| Crystal | Space group | Theory | Longest Mn–neighbour distance in the first coordination sphere [Å] |
|---|---|---|---|
| MnCoNi4 | Pmm2 | r²SCAN | 2.571 |